First-principles data

At the MACE-MPA-0 (machine-learned potential) level, Zr2PdAu3 (P4mm, tetragonal) (remark: without LO-TO splitting) shows a maximum zone-center phonon frequency (no LO-TO splitting) of 185 cm^-1.
According to PBEsol, ordered Cd0.5Zn0.5Se (P3m1, trigonal) (-2.4% (0001) biaxial strain) (remark: without LO-TO splitting) has a maximum zone-center phonon frequency (no LO-TO splitting) of 215 cm^-1.
At the PBEsol level, Co2PtCu (Pmmm) (remark: without LO-TO splitting) shows a maximum zone-center phonon frequency (no LO-TO splitting) of 259 cm^-1.
At the r2SCAN+D3(BJ) level, C4Te6 (P2_1/c, monoclinic) (at a pressure of 8 GPa) (remark: without LO-TO splitting) shows a maximum zone-center phonon frequency (no LO-TO splitting) of 1440 cm^-1.
According to PBEsol, Eu3Mg4Y (P4/mmm, tetragonal) (remark: without LO-TO splitting) has a maximum zone-center phonon frequency (no LO-TO splitting) of 209 cm^-1.
According to PBEsol, TiTaNiSi5 (P4/mmm, tetragonal) (remark: without LO-TO splitting) has a maximum zone-center phonon frequency (no LO-TO splitting) of 361 cm^-1.
At the PET-OMAD-S (machine-learned potential) level, In6GaAs6Sb (R3m, rhombohedral) (remark: without LO-TO splitting) shows a maximum zone-center phonon frequency (no LO-TO splitting) of 224 cm^-1.
According to AM05, Ca3ZnO (Pm-3m, cubic) (remark: without LO-TO splitting) has a maximum zone-center phonon frequency (no LO-TO splitting) of 283 cm^-1.
According to PBEsol, InGa5P3As3 (Pmm2, orthorhombic) (remark: without LO-TO splitting) has a maximum zone-center phonon frequency (no LO-TO splitting) of 366 cm^-1.
According to rVV10, C24H20O4 (P2_1/c, monoclinic) (at a pressure of 2 GPa) (remark: without LO-TO splitting) has a maximum zone-center phonon frequency (no LO-TO splitting) of 3183 cm^-1.
At the MACE-MPA-0+D3(BJ) (machine-learned potential) level, Ba3SiO (Imma, orthorhombic) (remark: without LO-TO splitting) shows a maximum zone-center phonon frequency (no LO-TO splitting) of 291 cm^-1.
According to SevenNet-l3i5 (machine-learned potential), Pb2Te3 (P1) (remark: without LO-TO splitting) has a maximum zone-center phonon frequency (no LO-TO splitting) of 153 cm^-1.
At the HSE06 level, La2RhNiB2N2 (P-4m2, tetragonal) (remark: without LO-TO splitting) shows a maximum zone-center phonon frequency (no LO-TO splitting) of 1030 cm^-1.
According to SevenNet-l3i5 (machine-learned potential), Hf2Re3Fe (R-3m, rhombohedral) (remark: without LO-TO splitting) has a maximum zone-center phonon frequency (no LO-TO splitting) of 312 cm^-1.
At the SevenNet-0 (machine-learned potential) level, ordered PbSe0.8Te0.2 (R3m, rhombohedral) (remark: without LO-TO splitting) shows a maximum zone-center phonon frequency (no LO-TO splitting) of 146 cm^-1.
According to PBEsol, Co2Sb3 (R-3c) (remark: without LO-TO splitting) has a maximum zone-center phonon frequency (no LO-TO splitting) of 258 cm^-1.
According to PBEsol, ZnAlNSe (R3m, rhombohedral) (remark: without LO-TO splitting) has a maximum zone-center phonon frequency (no LO-TO splitting) of 522 cm^-1.
According to PBEsol, gamma-TiAl (P4/mmm) (+2.25% uniaxial strain along [110]) (remark: without LO-TO splitting) has a maximum zone-center phonon frequency (no LO-TO splitting) of 312 cm^-1.
At the LDA level, Fe2CoB2 (P4/mbm) (remark: doubtful: it relaxed to a cell whose proportions differ from the given one's by over 8%; without LO-TO splitting) shows a maximum zone-center phonon frequency (no LO-TO splitting) of 809 cm^-1.
According to r2SCAN, Co3As (Pm-3n, cubic) (remark: without LO-TO splitting) has a maximum zone-center phonon frequency (no LO-TO splitting) of 301 cm^-1.
According to PET-OMat-S (machine-learned potential), KZnSbBr2Cl4 (C2, monoclinic) (remark: without LO-TO splitting) has a maximum zone-center phonon frequency (no LO-TO splitting) of 226 cm^-1.
According to PBEsol, Pb4MgSe2Te3 (I4mm, tetragonal) (remark: without LO-TO splitting) has a maximum zone-center phonon frequency (no LO-TO splitting) of 204 cm^-1.
According to PET-OMAD-S+D3(BJ) (machine-learned potential), InGa2Te3 (C2/m, monoclinic) (remark: without LO-TO splitting) has a maximum zone-center phonon frequency (no LO-TO splitting) of 259 cm^-1.
According to PET-OMAD-S (machine-learned potential), Ag5Al2 (C2/c, monoclinic) (remark: without LO-TO splitting) has a maximum zone-center phonon frequency (no LO-TO splitting) of 255 cm^-1.